* TlPrMo2O8 in P4/nnc: DFT-r2SCAN average QTAIM charge of Tl 0.84 e, average QTAIM charge of Pr 2.36 e, average QTAIM charge of Mo 2.73 e, average QTAIM charge of O -1.08 e
* Sr2Pd3Au in R-3m: DFT-r2SCAN V/N 20.8 A^3/atom
* W4Mo5Cr in P4/mmm: DFT-r2SCAN mean Bader atomic volume of tungsten 16.4 Å^3, mean Bader atomic volume of molybdenum 15.2 Å^3, mean Bader atomic volume of chromium 11.9 Å^3
* Ti10CoSb5 in I422: DFT-r2SCAN electron occupation of the 3d subshell per titanium atom 3.0, occupied Ti 3d band center relative to the Fermi level -1.44 eV, electron occupation of the 3d subshell per cobalt atom 7.8, occupied Co 3d band center relative to the Fermi level -2.26 eV, electron occupation of the 5s subshell per antimony atom 1.5, occupied Sb 5s band center relative to the Fermi level -10.49 eV